Within HSE, zinc on the palladium site in rhombohedral PdNi3GeSi3 [R3] (site fraction 1/4) is found to have a N(E) within ~0.4 eV of EF of 0.300 states/eV per atom.
Cd substituting for Al (4-fold site) in Ba5InAl5 [P-6m2] (1 in 15) was studied in r2SCAN+D3(BJ)-ATM (remark: doubtful: the cells may differ in a second way, such as a distortion that only some of them made, so their differences needn't come from the stated change), where its N(E) within ~0.4 eV of EF equals 0.604 states/eV per atom.
Within GGA-PBEsol, a neutral Cu vacancy in MgRhCu2 [P4/mmm] (32-atom cell) is found to have a N(E) within ~0.4 eV of EF of 0.547 states/eV per atom.
A neutral silicon interstitial in orthorhombic Ti5GeSi2 [Ama2] (32 atoms/cell) was studied in r2SCAN+rVV10, where its N(E) within ~0.4 eV of EF equals 0.620 states/eV per atom.
Within OFR2, copper on the cobalt site in tetragonal BaCo2P4 [I4/mmm] (site fraction 1/8) is found to have a N(E) within ~0.4 eV of EF of 0.573 states/eV per atom.
Within r²SCAN, nickel on the cobalt site (next to 5 Hf and 2 Zr) in orthorhombic ordered Hf1.5Zr0.5Co [Pmc2_1] (site fraction 1/8) is found to have a N(E) within ~0.4 eV of EF of 0.668 states/eV per atom.
monoclinic Sc6WSi7 [C2] (dopant pair: middle) was studied in r²SCAN (remark: doubtful: the average over energy may be far from the value at the Fermi level itself, and can even change the other way), where its N(E) within ~0.4 eV of EF equals 0.481 states/eV per atom.
tetragonal Ti2NbSn [P4_2/mmc] was studied in GGA-PBEsol, where its N(E) within ~0.4 eV of EF equals 1.387 states/eV per atom.
Within HSEsol, cadmium on the nickel site in cubic Ni3Si [Pm-3m] (site fraction 1/24) is found to have a N(E) within ~0.4 eV of EF of 0.213 states/eV per atom.
Within GGA-PBEsol, a neutral Mg vacancy in Mg3Y3Au2Al [P-62m] (27-atom cell) is found to have a N(E) within ~0.4 eV of EF of 0.651 states/eV per atom.
Fe3CoP4 [Pm] was studied in GGA-PBEsol, where its N(E) within ~0.4 eV of EF equals 0.527 states/eV per atom, its spin polarization near EF equals -21.37 % and its maximum local spin moment equals 0.287 μ_B.
Within HSE, Sn substituting for Al in Co4PtNiAl2 [C2/m] (1 in 8) is found to have a N(E) within ~0.4 eV of EF of 0.245 states/eV per atom, a spin polarization near EF of 6.98 %, a total spin moment per cell of 31.08 μ_B and a maximum local spin moment of 2.084 μ_B.
A neutral platinum vacancy (next to 3 Ga, 4 Pt and 4 Y) in trigonal Y2Pt3PdGa2 [P3m1] (32 atoms/cell) was studied in OFR2, where its N(E) within ~0.4 eV of EF equals 0.506 states/eV per atom.
Se substituting for S (site 4 of 4) in Sc5S7 [C2/m] (1 in 21) was studied in HSE, where its N(E) within ~0.4 eV of EF equals 0.153 states/eV per atom.
B substituting for C (site 7 of 7) in Hf2Ta4NbC7 [I4mm] (14.3% B) was studied in DFT-LDA, where its N(E) within ~0.4 eV of EF equals 0.303 states/eV per atom.
orthorhombic ordered Hf0.5Zr0.5IrW [Imm2] was studied in r2SCAN+D3(BJ), where its N(E) within ~0.4 eV of EF equals 0.792 states/eV per atom.